Crystal & Case & Functional & Ionization energy [eV] \\
\hline
ordered TaAs$_{0.5}$P$_{0.5}$ & (11-20)-cut slab, about 10 Å thick, with Sb for the outermost As & hybrid DFT (HSE06) & 4.43 \\